orthorhombic LiTiF5 (space group Immm) by DFT-r2SCAN → ΔE(VB1–VB2) 0.37 eV
trigonal CsKTeO3 (space group P-3m1) by r2SCAN shifted to the HSE06 gap → refractive index n (λ → ∞) 1.74, high-frequency relative permittivity 3.03, optical constant n at 589 nm 1.78, zero-frequency electronic birefringence Δn(0) 0.083, birefringence value (Δn) at λ = 589 nm 0.095, Abbe's number 30
CuIrS2 (space group P2/m) by DFT-r2SCAN → electron band mass 0.36 m_e
orthorhombic Li4Sr3Sb4 (space group Immm), 121Sb Mössbauer spectroscopy by r2SCAN+rVV10 → ⟨δ⟩ relative to InSb 1.31 mm/s
orthorhombic Fe3Zn (space group Cmmm) by DFT-r2SCAN → magnetic moment per atom 0.00 Bohr magnetons per atom
tetragonal YV2Co2 (space group I4/mmm) by DFT-r2SCAN (remark: metallic, and in good metals electrons carry most of the heat) → Pugh ratio (K/G) 2.53, compressional wave velocity 5.82 km/s, speed of sound (transverse waves) 2.96 km/s, v_m 3.31 km/s, θ_D 397 K, κ_L,min 1.1 W/m-K
tetragonal NbNi8RhAl2 (space group P4/mmm) by DFT-r2SCAN → ⟨q_Bader⟩(Nb) 1.38 e, ⟨q_Bader⟩(Ni) -0.57 e, ⟨q_Bader⟩(Rh) -0.77 e, ⟨q_Bader⟩(Al) 1.98 e
PaNF (space group R-3m) by DFT-HSE06 → maximum magnitude of the atomic-sphere moment μ(Pa) 0.66 Bohr magnetons